Simulation summary

formula  space group  case  theory  result
intermetallic CoRuBe$_2$  Fm-3m, #225  -  r2SCAN  volume 9.9 Å³ per atom
Sr$_2$PtGaGe$_2$ (strontium platinum gallium germanide)  P-6m2, #187  -  r2SCAN+rVV10  highest plasma frequency of any direction 4.37 eV; difference between the highest and the lowest plasma frequency 3.54 eV
Cs$_3$Rh$_6$Bi$_2$As$_4$ (cesium rhodium bismuth arsenide)  I4mm, #107  -  r2SCAN  spin polarisation of the current, negative for the minority spin 0.0 %; lowest plasma frequency of any direction 1.00 eV; highest plasma frequency of any direction 3.64 eV; resistivity times mean free path 30.3 10⁻¹⁶ Ω m²; resistivity times mean free path, along the best axis 21.0 10⁻¹⁶ Ω m²; resistivity times mean free path, along the worst axis 263.0 10⁻¹⁶ Ω m²
Y3ScO6  Ia-3  temperature: 300  Boltzmann equation in PET-MAD, on a structure that the potential relaxed and DFT didn't  share of the lattice thermal conductivity that is tunnelling between modes at 300 K by the Boltzmann equation in a learned potential 10 %; share of the heat-carrying phonons' scattering that is by four-phonon collisions at 300 K by the Boltzmann equation in a learned potential 2 %; free path beyond which half of the heat is carried at 300 K by the Boltzmann equation in a learned potential 64.5 nm